compound; symmetry; system; functional; remark; substitution energy [eV]
YPd₉In₂; No. 123; point defect Cu(Pd) (site 4 of 4), 1 in 18; SOGGA; doubtful: it includes the strain energy of another functional's geometry; 0.3
anti-CdI2-type Ti2O; P-3m1; B substituting for O, 1 in 9; DFT (LDA); doubtful: it includes the strain energy of another functional's geometry; 5.2
Ga₄Al₂PAs₅; No. 146; point defect Sb(P), 1 in 4; vdW-DF3-opt1; doubtful: it includes the strain energy of another functional's geometry; 0.7
La₂Cu₂Ga; No. 127; point defect Zn(Ga), 1 in 6; hybrid DFT (HSE06); doubtful: it includes the strain energy of another functional's geometry; 0.6
InAl₂P₂As; No. 186; point defect S(As), 1 in 8; PET-OMat-S (machine-learned potential); -; -0.7
SrPtPd₂As; No. 12; point defect La(Sr), 1 in 6; r2SCAN+SOC; doubtful: it includes the strain energy of another functional's geometry; -1.1
Ba₅Nb₄O₁₅; No. 164; point defect Ga(Nb) (3-fold site), 1 in 4; hybrid DFT (HSE06); doubtful: it includes the strain energy of another functional's geometry; 8.3
Mg2ScZn; I4/mmm; Ta substituting for Sc, 1 in 10; DFT (r2SCAN); doubtful; 1.7
CaRu2Ga3; Cmcm; Pd substituting for Ru, 1 in 8; hybrid DFT (HSE06); -; -1.0
Zr₆PdSn₂; No. 157; point defect In(Sn), 1 in 6; hybrid DFT (HSE06); -; 0.8
GdCo₉Si₂; No. 141; point defect Pd(Co) (12-fold site), 1 in 18; DFT (r2SCAN); doubtful: it includes the strain energy of another functional's geometry; -0.5
ordered Sn₀.₁Ge₀.₃Si₀.₆; No. 160; point defect As(Si) (site 6 of 6), 1 in 42; BEEF-vdW; doubtful: it includes the strain energy of another functional's geometry; 0.7
U₂SbN₂; No. 164; point defect Se(Sb), 1 in 6; DFT (r2SCAN); -; -1.8
FeSeS; No. 14; point defect Sb(S), 1 in 8; WC; doubtful: it includes the strain energy of another functional's geometry; 1.9
Sr₂AgGa; No. 11; point defect Ba(Sr) (next to 4 Ag and 3 Ga), 1 in 16; DFT (r2SCAN); -; 0.1
GdH₂O₂Cl; No. 11; point defect La(Gd), 1 in 4; DFT (r2SCAN); -; -0.3